Simulation summary

compound; space group; system; functional; remark; change in volume [%]
InGa3P3Sb; P3m1; at 2 GPa; DFT (r2SCAN); -; -2.660
Pb2SnS2Te; No. 164; under 6 GPa pressure; DFT (r2SCAN); -; -9.118
ScSnTe; No. 129; under 1 GPa pressure; DFT (r2SCAN); -; -1.567
Ca4N2ClI; P-6m2; at 8 GPa; hybrid DFT (HSE06); -; -10.36
r-BN; R3m; at 3 GPa; r2SCAN+rVV10; -; -5.732
F; I4/m; at 1 GPa; r2SCAN+D3(BJ); doubtful; -11.27
Al3NAs2; No. 119; under 12 GPa pressure; DFT (r2SCAN); -; -9.628
BeZn3O4; No. 121; under 2.5 GPa pressure; hybrid DFT (HSE06); -; -1.486
Ti4Fe; I4/m; at 3 GPa; DFT (r2SCAN); -; -2.112
Sc2MnAuC; No. 123; under 2 GPa pressure; DFT (r2SCAN); not the ground state; -1.575
W5Mo4; No. 139; under 10 GPa pressure; DFT (r2SCAN); -; -3.083
MgIn2SnAs4; No. 121; under 0.5 GPa pressure; hybrid DFT (HSE06); -; -0.877
δ′-NbN; -; under 2.5 GPa pressure; DFT (r2SCAN); -; -0.740
Ga3AsSb2; P3m1; at 2 GPa; DFT (r2SCAN); -; -3.167
Hf3Zr2S6Se4; P3m1; at 2 GPa; r2SCAN+D3(BJ); -; -5.137
Mg3Zn2O5; No. 139; under 3 GPa pressure; DFT (r2SCAN); -; -1.591